silicon (111) surface strained by +0.8% with hydrogen on two-thirds of its sites and iodine on the rest | LDA | ΔE_graft -0.278 eV per site | ionization potential (IP) 5.07 eV | surface electron affinity 4.65 eV
diamond (111) terminated with 2/3 F and 1/3 H under −1% strain | PBEsol | ΔE_graft 0.702 eV per site
Br-terminated Si-face 3C-SiC(111) under −2.5% strain | PBEsol | ΔE_graft 0.383 eV per site